DFT results

Compound	Case	Method	Remark	Segregation energy from a substitutional site in bulk IrAl (negative if bound) [eV]
Al-substituting Ta at the [001] symmetric tilt Σ5 (310) grain boundary in CsCl-type IrAl	substituting on the most open Al site, one solute atom per 0.85 nm²	r2SCAN meta-GGA	not checked against measurements	-1.69